DFT results

Compound  Symmetry  Case  experimental value  Theory  Remark  Result
Cs2MgGeTe2Se2  C2  -  -  HSE06+D3  -  net magnetization 0.00 Bohr magnetons per atom
beta1-NiZn  No. 123  -  -  r2SCAN meta-GGA  -  net magnetization 0.00 Bohr magnetons per atom
orthorhombic FeNiP6  No. 33  -  -  r2SCAN meta-GGA  -  G-modulus 117 GPa; E-modulus 276 GPa
monoclinic CaNdSc4O8  No. 14  -  -  r2SCAN meta-GGA  -  mass density 4.86 g/cm3; decomposition energy (negative if stable) 37 meV atom⁻¹; Fermi-level density of states 0.15 per eV per atom
NaAlSi2N4  Pc  -  -  HSE06 hybrid DFT  -  computed band gap 4.81 eV
monoclinic PtTi11O24  No. 8  -  -  r2SCAN meta-GGA  -  G-modulus 65 GPa; E-modulus 176 GPa
trigonal K2Ba3F8  No. 164  (0001) surface  -  r2SCAN+rVV10  -  IP 5.59 eV
BaCaSiO4  P3m1  -  -  an estimate of Ce³⁺'s light (r2SCAN+U ΔSCF and a learned potential's force constants)  in a strongly distorted host  predicted Stokes shift ΔS of the Ce³⁺ activator 0.43 eV; estimated PL linewidth of each Ce(III) doublet component at T = 300 K 264 meV
trigonal ordered Mg0.75Zn0.25Te  No. 156  -  -  r2SCAN+rVV10  -  volume 27.1 Å³/atom
Ba3IrO6  P21/c  -  -  HSE06 hybrid DFT  -  computed band gap 1.89 eV
monoclinic NbTeCl  No. 12  -  -  r2SCAN+D4  -  layer exfoliation energy 14.4 meV/Å^2
LaRuSi3  I4mm  -  -  r2SCAN meta-GGA  -  net magnetization 0.00 Bohr magnetons per atom
monoclinic SrAl4O7 (strontium dialuminate)  No. 15  -  -  HSE06 hybrid DFT  -  net magnetization 0.00 Bohr magnetons per atom
monoclinic Cu3Ni2TaO6  No. 12  (010) surface, on: cation  -  r2SCAN+U  -  E_ads (CO, metal/metalloid ion site) -0.68 eV; E_ads (H2O, metal/metalloid ion site) -1.01 eV; adsorption energy difference (CO minus H2O) at a metal or metalloid cation site 0.33 eV
Cu15RhB16Se16S16  P1  -  -  r2SCANh  -  mass density 5.03 g/cm3
Na2O2  P-62m  -  formation enthalpy -511.7 kJ/mol (298 K)  r2SCAN+rVV10  -  ΔEf -1.24 eV per atom
monoclinic CaAl3  No. 11  no spin  -  r2SCAN meta-GGA  -  G-modulus 38.4 GPa; E-modulus 93.7 GPa
CuZnBeAlTe4  I-4  -  -  r2SCAN+rVV10  -  ΔEf -0.44 eV per atom
orthorhombic CdPdSn2O6  No. 65  -  -  r2SCAN+rVV10  -  mass density 7.39 g/cm3; decomposition energy (negative if stable) 13 meV atom⁻¹; energy of cohesion 4.53 eV per atom
orthorhombic In2Se5  No. 19  -  -  r2SCAN+D4  -  net magnetization 0.00 Bohr magnetons per atom
monoclinic Sr2CeZrO6  No. 14  -  -  r2SCAN meta-GGA  -  G-modulus 66 GPa; E-modulus 171 GPa
Ni3Ir3B5  Cmcm  -  -  r2SCAN meta-GGA  -  net magnetization 0.00 Bohr magnetons per atom
BeSi3As2  Cmc21  (010) surface  -  r2SCAN meta-GGA  -  γ_surf 0.51 J/m^2
cubic LiMgAu  No. 216  (210) surface  -  r2SCAN meta-GGA  -  γ_surf 0.49 J/m^2